First-principles data

Calculations on rhombohedral NaSe2Y (No. 166) with r2SCAN+rVV10 shifted to the HSE06 gap yield a refractive index at long wavelengths of 2.34, an electronic permittivity of 5.47, a refractive index at 589 nm of 2.48, a birefringence at long wavelengths of 0.117, a birefringence at 589 nm of 0.156 and a Abbe number of 12.
Calculations on rhombohedral FeO24P6Sb3 (No. 146) with r2SCAN+U shifted to the HSE06 gap yield a refractive index at long wavelengths of 1.67, an electronic permittivity of 2.77, a refractive index at 589 nm of 1.69, a birefringence at long wavelengths of 0.001, a birefringence at 589 nm of 0.001 and a Abbe number of 44.
Calculations on monoclinic AsSeTe (No. 12) with r2SCAN+rVV10 shifted to the HSE06 gap yield a refractive index at long wavelengths of 4.46, an electronic permittivity of 19.9, a refractive index at 589 nm of 4.78, a birefringence at long wavelengths of 1.806, a birefringence at 589 nm of 1.801 and an onset of direct absorption at 1 per μm of 0.79 eV.
With r2SCAN+rVV10 shifted to the HSE06 gap, we obtain for Rb3Ce2AcSe6 (C2/m) a refractive index at long wavelengths of 2.02, an electronic permittivity of 4.09, a refractive index at 589 nm of 2.08, a birefringence at long wavelengths of 0.086, a birefringence at 589 nm of 0.100 and a Abbe number of 25.
Calculations on monoclinic ClHg2P3 (No. 15) with r2SCAN shifted to the HSE06 gap yield a refractive index at long wavelengths of 3.09, an electronic permittivity of 9.52, a refractive index at 589 nm of 3.69, a birefringence at long wavelengths of 0.167, a birefringence at 589 nm of 0.303 and an onset of direct absorption at 1 per μm of 2.27 eV.
Calculations on Na2AgSb (Cmcm) with r2SCAN+rVV10 shifted to the HSE06 gap yield a refractive index at long wavelengths of 3.28, an electronic permittivity of 10.7, a refractive index at 589 nm of 4.06, a birefringence at long wavelengths of 0.763, a birefringence at 589 nm of 1.819 and an onset of direct absorption at 1 per μm of 1.42 eV.
With r2SCAN shifted to the HSE06 gap, we obtain for orthorhombic DyNaO4Si (No. 62) a refractive index at long wavelengths of 1.67, an electronic permittivity of 2.79, a refractive index at 589 nm of 1.69, a birefringence at long wavelengths of 0.031, a birefringence at 589 nm of 0.033 and a Abbe number of 61.
Calculations on orthorhombic CrMg14NiO16 (No. 47) with r2SCAN+U shifted to the HSE06 gap yield a refractive index at long wavelengths of 1.81, an electronic permittivity of 3.29, a refractive index at 589 nm of 1.96, a birefringence at long wavelengths of 0.226, a birefringence at 589 nm of 0.545 and an onset of direct absorption at 1 per μm of 2.55 eV.
Calculations on monoclinic Cl4Mn (No. 13) with r2SCAN+U+rVV10 shifted to the HSE06 gap yield a refractive index at long wavelengths of 2.44, an electronic permittivity of 5.95, a refractive index at 589 nm of 2.84, a birefringence at long wavelengths of 0.118, a birefringence at 589 nm of 0.707 and an onset of direct absorption at 1 per μm of 1.77 eV.
With r2SCAN+rVV10 shifted to the HSE06 gap, we obtain for tetragonal EuF2I2Sr (No. 99) a refractive index at long wavelengths of 1.84, an electronic permittivity of 3.40, a refractive index at 589 nm of 1.88, a birefringence at long wavelengths of 0.061, a birefringence at 589 nm of 0.067 and a Abbe number of 31.
With r2SCAN+rVV10 shifted to the HSE06 gap, we obtain for CsRb3Ag2P2 (Pm) a refractive index at long wavelengths of 2.50, an electronic permittivity of 6.25, a refractive index at 589 nm of 3.09, a birefringence at long wavelengths of 0.358, a birefringence at 589 nm of 0.914 and an onset of direct absorption at 1 per μm of 2.06 eV.
Calculations on monoclinic EuKPSe4 (No. 11) with r2SCAN+rVV10 shifted to the HSE06 gap yield a refractive index at long wavelengths of 2.38, an electronic permittivity of 5.65, a refractive index at 589 nm of 2.12, a birefringence at long wavelengths of 0.209, a birefringence at 589 nm of 0.305 and an onset of direct absorption at 1 per μm of 1.62 eV.